Calculated properties

r2SCAN ΔSCF on r2SCAN+rVV10 geometries gives an N atom (bonded to 2 H and N; accepting an H bond from O, donating an H bond to O) of intact adsorbed N2H4 on non-crystalline HfO2 carrying 6.7 OH per nm² of surface (adsorbate coverage of 0.84 per nm²) (remark: not checked against measurements; one small patch, and a learned potential made the glass) a core-level N 1s binding-energy shift (relative to N bonded to 2 H and N in gaseous N2H4) of -0.53 eV, an initial-state part of the N 1s shift (relative to N bonded to 2 H and N in gaseous N2H4) of 1.22 eV and a final-state (screening) part of the N 1s shift (relative to N bonded to 2 H and N in gaseous N2H4) of -1.75 eV.
r2SCAN+rVV10 predicts that the reaction Zn-O + HF → Zn-F + H-O of one molecule with one Zn-O bond in InGaZnO4 glass (at one 2 Å bond picked for a low transition state, with the attacked Zn bonded to 4 O, and the leaving O to 1 Ga, 2 Zn and 1 In at angles of 111°, 120° and 122° to the bond) (remark: this method missed its lab check on reaction energies; a learned potential made the glass; other bonds change too; the search is unsure in glasses with a metal; the molecule falls apart with no barrier) has a reaction energy (from the free gas and the empty glass, negative if favourable) of -0.53 eV.
rev-vdW-DF2//r2SCAN+rVV10 gives the reaction benzotriazole → C6H4N3* + H* (by N-H scission, with the H going to the surface's N) on bare TiN(100) (1.16 nm² cell) (remark: r2SCAN+rVV10 missed its lab check on barriers) an activation barrier (from the adsorbed state) of 0.47 eV and a transition-state energy (relative to the separated reactants) of -0.83 eV.
RPBE//r2SCAN+rVV10 predicts that a full inhibitor layer of HCOOH (bound by HCOOH → CHO2* + ½ H2) on bare Ru(0001) (1.57 nm² cell, 7.6 molecules per nm²) (remark: r2SCAN+rVV10 missed its lab check on layers' densities and losses) has a mean reaction energy per molecule of -0.34 eV and a reaction energy of putting back the most weakly held molecule of 0.49 eV.